Calculated properties

Crystal; Symmetry; Theory; E_f [eV atom⁻¹]
ThNiBeC; P4/nmm; r2SCAN meta-GGA; -0.4
BiB₃O₆; R-3; r2SCAN meta-GGA; -2.3